Computed values

Formula  Space group  System  Method  Remark  Result  observed
YZr3N4  Pm-3m  -  HSE  -  computed band gap E<sub>g</sub> 0.00 eV  -
CdSe  Fm-3m  +1.2% biaxial strain in the (110) plane  PET-MAD-S 1.6 (machine-learned potential)  without LO-TO splitting  highest phonon wavenumber at q = 0 (without LO–TO splitting) 101 1/cm  unstrained CdSe (wurtzite, P63mc): zone-centre TO phonon = 172 cm⁻¹ (E1 (E perpendicular to c))
Ir2Hg5  C2/m  -  HSE  -  density of states within about 0.2 eV of the Fermi energy 0.340 states/eV per atom; G<sub>VRH</sub> 25.19 GPa; Hill Young's modulus E<sub>H</sub> 69.09 GPa; Poisson's ratio (Voigt–Reuss–Hill average) 0.371; isotropic aggregate V<sub>P</sub> 2.888 km/s; isotropic aggregate V<sub>S</sub> 1.306 km/s  -
Hf<sub>2</sub>BSe MAX phase  -  -  SevenNet-0 (machine-learned potential)  -  E<sub>f</sub> -1.12 eV per atom  -
SnAuBa  Imm2, orthorhombic  -  GGA-PBEsol  doubtful: two programs disagree under PBEsol  cell volume per atom 28.0 Å³ per atom  -
SrSb2Sc2O7  R32  -  GGA-PBEsol  -  ε<sub>s</sub> 9.9  -
Ba4Pt2ZnCuSb4  Imm2  -1% uniaxial strain along [001]  r²SCAN  -  lowest zone-center optical phonon frequency (negative if imaginary) 48.93 1/cm  -
ordered CsPbICl<sub>1.5</sub>Br<sub>0.5</sub>  Amm2, orthorhombic  -  GGA-PBEsol  -  average electronic part of the relative permittivity 4.809; directionally averaged long-wavelength refractive index 2.193  -
Ba3CaTe4  P4/mmm  -  GGA-PBEsol  -  single-crystal elastic constant C13 9.83 GPa; single-crystal elastic constant C33 81.49 GPa; single-crystal elastic constant C44 11.82 GPa; Poisson's ratio (Voigt–Reuss–Hill average) 0.264; isotropic aggregate V<sub>P</sub> 3.395 km/s; isotropic aggregate V<sub>S</sub> 1.921 km/s  -
Heusler InPt<sub>2</sub>Sc  -  -  GGA-PBEsol  -  cell volume per atom 17.2 Å³ per atom  -
Ga<sub>2</sub>In<sub>4</sub>As<sub>3</sub>Sb<sub>3</sub>  P3m1, trigonal  -  LDA  -  cell volume per atom 28.7 Å³ per atom  -
AlSiP  R3m, rhombohedral  -  DD-PBE0  -  computed minimum direct energy gap 2.398 eV  -